Simulation summary

Boltzmann equation in r2SCAN predicts that V2Ga4O9 in C2/m, No. 12 (temperature: 300) (remark: without scattering by spins) has a mean lattice thermal conductivity in r2SCAN at 300 K of 13.37 W/(m K), a lattice thermal conductivity in its worst direction at 300 K by the Boltzmann equation in r2SCAN of 11.27 W/(m K) and a ratio of the best direction's lattice thermal conductivity to the worst's at 300 K by the Boltzmann equation in r2SCAN of 1.44.